Computed values

compound, system, functional, remark, result
amorphous HfO2 with 6.7 OH per nm², "reaction Ge2H6 → GeH3* + GeH3*, 1.19 nm² cell, gas at 10 Pa", transition-state theory on HSE06-D3(BJ)//r²SCAN+rVV10, r2SCAN+rVV10 missed its lab check on sticking probabilities; a lower path may exist; one patch of a glass that a learned potential made; with estimated vibrations, log10 of the forward rate constant from the adsorbed state (s⁻¹) at 250 °C 1.0
bare W(110) slab, "reaction MoF6 → MoF5* + F* at a full inhibitor layer of butanal (bound by butanal → C4H7O* + ½ H2; 4.0 per nm²), supercell area 1.48 nm², p_gas = 10 Pa", transition-state theory on optB88-vdW//r²SCAN+rVV10, "not checked against measurements; from a constrained structure, not a true saddle; the adsorbed precursor is ionized, so this holds only at about one per cell; the top may be a constrained point on the way into the layer; with estimated vibrations", log10 of the forward rate constant from the adsorbed state (s⁻¹) at 400 °C 7.6
bare Cu(111) slab, "reaction Ru(EtCp)2 → Ru(EtCp)* + EtCp* (Ru(EtCp)2 = bis(ethylcyclopentadienyl)ruthenium) at a full inhibitor layer of butylphosphonic acid (bound by BuPO3H2 → PC4H10O3* + ½ H2; 5.4 per nm²), less one molecule per cell,, supercell area 1.48 nm², p_gas = 10 Pa", transition-state theory on optB88-vdW//r²SCAN+rVV10, "not checked against measurements; a surface atom is drawn up, over an unknown barrier; from a constrained structure, not a true saddle; the inhibitors move aside, over an unknown barrier; the reference layer relaxed to a lower form; with estimated vibrations", log10 of the forward rate constant from the adsorbed state (s⁻¹) at 250 °C -19.5
amorphous SiO2 with 4.1 OH per 100 Å² of surface, "reaction Ru(tmm)(CO)3 → Ru(tmm)(CO)2* + CO (Ru(tmm)(CO)3 = tricarbonyl(trimethylenemethane)ruthenium) at a full inhibitor layer of octylphosphonic acid (bound by OctPO3H2 + OH* → PC8H18O3* + H2O; 4.1 per nm²), supercell area 1.45 nm², p_gas = 10 Pa", transition-state theory on ωB97M-V//r²SCAN+rVV10, "not checked against measurements; from a constrained structure, not a true saddle; one patch of a glass that a learned potential made; the slab has a lower form; with estimated vibrations", log10 of the forward rate constant from the adsorbed state (s⁻¹) at 250 °C -45.4